{"compound": "Mg4ZnSe5", "space_group": "R3m", "method": "r2SCAN+rVV10", "percent change of axes for 1 percent of volume (a)": 0.34, "percent change of axes for 1 percent of volume (c)": 0.32}
{"compound": "Ba3W2O9", "space_group": "R-3c", "method": "r2SCAN", "percent change of axes for 1 percent of volume (a)": 0.27, "percent change of axes for 1 percent of volume (c)": 0.46}
{"compound": "cuspidine-type La₄Ga₂O₉", "method": "r2SCAN", "percent change of axes for 1 percent of volume (a)": 0.30, "percent change of axes for 1 percent of volume (b)": 0.25, "percent change of axes for 1 percent of volume (c)": 0.45}
{"compound": "Ca₂MgAs₂", "space_group": "Cmc2₁, no. 36", "method": "r2SCAN+rVV10", "percent change of axes for 1 percent of volume (a)": 0.18, "percent change of axes for 1 percent of volume (b)": 0.25, "percent change of axes for 1 percent of volume (c)": 0.56}
{"compound": "scheelite calcium tungstate", "method": "r2SCAN", "percent change of axes for 1 percent of volume (a)": 0.30, "percent change of axes for 1 percent of volume (c)": 0.41}
{"compound": "tetragonal MnFeAs", "space_group": "P4/nmm, no. 129", "method": "r2SCAN", "percent change of axes for 1 percent of volume (a)": 0.37, "percent change of axes for 1 percent of volume (c)": 0.25}
{"compound": "La₃GaO₆", "space_group": "Cmc2₁, no. 36", "method": "r2SCAN", "percent change of axes for 1 percent of volume (a)": 0.38, "percent change of axes for 1 percent of volume (b)": 0.39, "percent change of axes for 1 percent of volume (c)": 0.23}
{"compound": "Sr2Cu2CoO2S2", "space_group": "I4/mmm", "method": "r2SCAN", "remark": "In frozen waves, with the same functional and other k-points, the mode nearest to the one at 323 cm⁻¹ lies at 338, so that frequency is doubtful", "percent change of axes for 1 percent of volume (a)": 0.21, "percent change of axes for 1 percent of volume (c)": 0.58}